First-principles data

[ωB97X-D3(BJ)] gaseous Mo(NtBu)2Br2, name: dibromobis(tert-butylimido)molybdenum: zero-point vibrational energy = 7.008 eV
[ωB97X-D3(BJ)] gaseous Ni(PMe3), name: (trimethylphosphine)nickel (remark: a ground state's spin is unsure): zero-point vibrational energy = 3.136 eV
[ωB97X-D3(BJ)] gaseous ZrCl4(NMe3)⁻, doublet, anion of: tetrachloro(trimethylamine)zirconium: zero-point vibrational energy = 3.491 eV
[ωB97X-D3(BJ)] gaseous AlH3(thf)⁻, doublet, in loosely held pieces, anion of: trihydrido(tetrahydrofuran)aluminium (remark: the ion is at best metastable): zero-point vibrational energy = 3.701 eV
[ωB97X-D3(BJ)] gaseous YBr3⁺, doublet, cation of: yttrium tribromide: zero-point vibrational energy = 0.063 eV
[ωB97X-D3(BJ)] gaseous Al(MeCp)Me2⁺, doublet, cation of: dimethyl(methylcyclopentadienyl)aluminium: zero-point vibrational energy = 4.978 eV
[ωB97X-D3(BJ)] gaseous Pd(O2CH)2⁻, doublet, anion of: bis(formato)palladium: zero-point vibrational energy = 1.238 eV
[ωB97X-D3(BJ)] gaseous In(OiPr)2⁻, singlet, anion of: diisopropoxoindium: zero-point vibrational energy = 5.275 eV